Q: What does r²SCAN+rVV10 give for Ga2Se5 (I4/m)?
A: The mean on site force constant (Ga) is 153 N/m and the mean on site force constant (Se) is 113 N/m.

Task: estimate the r²SCAN+U result for WO2F (C2/c).
Answer: mean on site force constant (W) 589 N/m, mean on site force constant (O) 249 N/m and mean on site force constant (F) 145 N/m

Q: What does r²SCAN+rVV10 give for tetragonal diindium pentatelluride (No. 87)?
A: The mean on site force constant (In) is 108 N/m and the mean on site force constant (Te) is 83 N/m.

Q: What does r²SCAN+rVV10 give for MgSnBi2 (I-42d)?
A: The mean on site force constant (Mg) is 70 N/m, the mean on site force constant (Sn) is 119 N/m and the mean on site force constant (Bi) is 102 N/m.

Q: What does r²SCAN+rVV10 give for Ag2Al2TeSe3 (C2)?
A: The mean on site force constant (Ag) is 49 N/m, the mean on site force constant (Al) is 162 N/m, the mean on site force constant (Te) is 133 N/m and the mean on site force constant (Se) is 135 N/m.

Q: What does r²SCAN+rVV10 give for orthorhombic CuGaTeSe (No. 24)?
A: The mean on site force constant (Cu) is 68 N/m, the mean on site force constant (Ga) is 137 N/m, the mean on site force constant (Te) is 148 N/m and the mean on site force constant (Se) is 133 N/m.

Task: estimate the r2SCAN result for InAl7N8 (Cm).
Answer: mean on site force constant (In) 339 N/m, mean on site force constant (Al) 331 N/m and mean on site force constant (N) 327 N/m

Q: What does r²SCAN+rVV10 give for orthorhombic RbBi$_{3}$S$_{5}$ (No. 62)?
A: The mean on site force constant (Rb) is 25 N/m, the mean on site force constant (Bi) is 102 N/m and the mean on site force constant (S) is 77 N/m.

Task: estimate the r²SCAN+U result for trigonal NiSbAsO$_{6}$ (No. 163).
Answer: mean on site force constant (Ni) 131 N/m, mean on site force constant (Sb) 632 N/m, mean on site force constant (As) 569 N/m and mean on site force constant (O) 270 N/m

Task: estimate the r2SCAN result for bcc chromium metal.
Answer: mean on site force constant (Cr) 177 N/m

Q: What does r2SCAN give for orthorhombic LuY$_{7}$O$_{12}$ (No. 24)?
A: The mean on site force constant (Lu) is 252 N/m, the mean on site force constant (Y) is 249 N/m and the mean on site force constant (O) is 166 N/m.

Task: estimate the r2SCAN result for rhombohedral barium zirconium borate (No. 167).
Answer: mean on site force constant (Ba) 79 N/m, mean on site force constant (Zr) 386 N/m, mean on site force constant (B) 621 N/m and mean on site force constant (O) 320 N/m